Calculated properties

formula	space group	case	method	result
tetragonal HgCd2BeTe4	I-42m, tetragonal	compare: mixture	BEEF-vdW	BEEF-vdW formation energy -0.296 eV/atom; BEEF-vdW ensemble spread in E_form 0.057 eV/atom; spread in the energy relative to the mixture of competing phases 11 meV atom⁻¹; fraction of the ensemble in which it is lower in energy than the mixture of competing phases 2 %
hexagonal NiPdP	P-62m, hexagonal	-	r2SCAN	ρ_calc 8.70 g/cm³; formation energy with respect to competing phases 47 meV atom⁻¹; cohesive energy per atom 4.51 eV/atom; electronic density of states at the Fermi level N(E_F) 0.62 per eV per atom
orthorhombic Hf3O4H4	Pmmn, orthorhombic	-	r2SCAN	magnetic moment per atom 0.0 μB/atom
ScGe2	Cmcm	-	r2SCAN	formation enthalpy -0.6 eV/atom